Simulation summary

| compound | symmetry | case | functional | remark | result |
|---|---|---|---|---|---|
| HfZrO4 | Pc | Pt on Hf's site, net spin 0 μB at charge 0 and 1 μB at charge -1 | DFT-r2SCAN | this method missed its lab check | ε(0/-) − E$_{v}$ 2.15 eV; E$_{c}$ − ε(0/-) 2.32 eV |
| C_Se defect in a free-standing 1T-HfSe$_{2}$ monolayer | - | - | DFT-HSE06 | depends on the cell's size; such values missed their lab check | ε(0/2-) − E$_{v}$ 0.56 eV; E$_{c}$ − ε(0/2-) 0.80 eV; absolute (0/-2) transition level (vacuum level = 0) -5.58 eV |
| Sn atom dissolved interstitially in amorphous Al$_{2}$O$_{3}$ | - | ensemble mean over amorphous models, lowest-energy site in each | r2SCAN+rVV10 on r2SCAN geometries | not checked against measurements; a learned potential made the glass | ε(4+/2+) − E$_{v}$ 0.71 eV; ε(2+/0) − E$_{v}$ 3.14 eV |
| monoclinic zirconium oxide | P2$_{1}$/c | C substituting for Zr | DFT-HSE06 | the host's gap may be too narrow | ε(0/2-) − E$_{v}$ 4.74 eV; E$_{c}$ − ε(0/2-) 0.53 eV |
| beta-gallia | C2/m | Be substituting for Ga, Wyckoff position 4i, 4-fold coordinated by O, average bond length 1.85 Å | DFT-HSE06 | the host's gap may be too narrow; not checked against measurements | ε(0/-) − E$_{v}$ 1.23 eV; E$_{c}$ − ε(0/-) 2.99 eV |
| trigonal yttrium oxide fluoride | - | Ti interstitial | DFT-HSE06 | a lower state may be missing; less sure for a partly filled d or f shell; a charge may not be stable; the host's gap may be too narrow; this method missed its lab check | ε(4+/3+) − E$_{v}$ 2.18 eV; E$_{c}$ − ε(4+/3+) 4.45 eV; ε(3+/2+) − E$_{v}$ 2.31 eV; E$_{c}$ − ε(3+/2+) 4.32 eV |
| InAl$_{7}$N$_{8}$ | Cm | Y substituting for In, atomically ordered alloy | DFT-HSE06 | the host's gap may be too narrow | ε(+/0) − E$_{v}$ 0.28 eV; E$_{c}$ − ε(+/0) 4.27 eV |
| rutile SnO2 | P42/mnm | Pd on Sn's site | r2SCAN with HSE06 band edges | less sure for a partly filled d or f shell; the host's gap may be too narrow | ε(+/0) − E$_{v}$ 0.76 eV; E$_{c}$ − ε(+/0) 2.09 eV |
| 4H-carborundum | - | Au substituting for Si, Si(h) site, total magnetization 2 μ_B (q = +1) and 3 μ_B (q = 0) | HISS | this method missed its lab check | ε(+/0) − E$_{v}$ 0.60 eV; E$_{c}$ − ε(+/0) 3.08 eV |
| ScAl$_{7}$N$_{8}$ | Cm | Mg substituting for Al, alloy with ordered site occupancy, 2a crystallographic site with 4 adjacent nitrogen atoms, 1.91 Å away on average | DFT-HSE06 | the host's gap may be too narrow; not checked against measurements | ε(0/-) − E$_{v}$ 0.79 eV; E$_{c}$ − ε(0/-) 4.59 eV |
| cubic Sc2O3 | Ia-3 | Cu on Sc's site, on the 8a site with 6 O neighbours at a mean 2.12 Å | DFT-HSE06 | less sure for a partly filled d or f shell; a charge may not be stable; the host's gap may be too narrow; this method missed its lab check | ε(+/0) − E$_{v}$ 0.36 eV; E$_{c}$ − ε(+/0) 5.35 eV |
| zinc-blende ZnSe | F-43m | interstitial B | G0W0@r2SCAN + r2SCAN relaxation energies | a lower state may be missing; the host's gap may be too narrow; not converged with the cell's size; not checked against measurements | ε(+/0) − E$_{v}$ 2.06 eV; ε(0/-) − E$_{v}$ 2.46 eV |
| substrate-free 1L 2H-MoTe$_{2}$ with one Sb adatom | - | - | r2SCAN+rVV10 | such values missed their lab check | ε(+/0) − E$_{v}$ 0.20 eV; E$_{c}$ − ε(+/0) 0.97 eV; absolute (+1/0) transition level (vacuum level = 0) -4.87 eV; ε(0/-) − E$_{v}$ 1.21 eV; E$_{c}$ − ε(0/-) -0.04 eV; absolute (0/-1) transition level (vacuum level = 0) -3.86 eV |
| hexagonal La2O3 | P-3m1 | vacancy of La next to interstitial H, in its lowest form at each charge | DFT-r2SCAN | the pair may not be bound; not checked against measurements | ε(2-/4-) − E$_{v}$ 3.35 eV; rate of change with pressure of E$_{T}$ − E$_{V}$ for the (-2/-4) level 34 meV/GPa; d[E$_{C}$ − ε(-2/-4)]/dP -33 meV/GPa |
| zinc telluride | F$\bar{4}$3m | Ge substituting for Zn | G0W0@r2SCAN + r2SCAN+rVV10 relaxation energies | a charge may not be stable; spin-orbit coupling matters here, and is left out; not converged with the cell's size; not checked against measurements | ε(0/2-) − E$_{v}$ 2.54 eV |
| zircon-type hafnium(IV) silicate | - | B interstitial | G0W0@r2SCAN + r2SCAN relaxation energies | a lower state may be missing; the host's gap may be too narrow; not converged with the cell's size; not checked against measurements | ε(+/-) − E$_{v}$ 5.65 eV |